Calculated properties

We ran TASK on a (001)-oriented surface of tetragonal YScN2 (I41/amd, No. 141) (film thickness 9.3 Å) and found that its E_vac − E_CBM is 1.78 eV.
When the (110) surface of TiTaW2 (F-43m) (4.5 Å film) is calculated with N12 (remark: doubtful: it includes the strain energy of another functional's geometry), the specific surface energy is 2.79 J m-2.
We ran MACE-MPA-0 (machine-learned potential) on tetragonal RuCu4Ni4 (I4/mmm, No. 139) and found that its single-crystal elastic constant C44 is 111.5 GPa, its maximum zone-centre vibrational frequency of the computational cell is 231.9 cm⁻¹, its excess enthalpy over a mechanical mixture of I4/mmm RuNi8 and I4/mmm RuCu8 is 50.78 meV per atom, its Voigt-Reuss-Hill Poisson ratio ν_VRH is 0.317, its polycrystalline longitudinal sound velocity is 5.314 km s⁻¹ and its speed of sound (shear waves, polycrystal) is 2.749 km s⁻¹.
We ran PBEsol on a (11-20)-oriented surface of rhombohedral CaZnPH (R-3m, No. 166) (film thickness 8.0 Å) and found that its calculated direct band gap is 1.160 eV.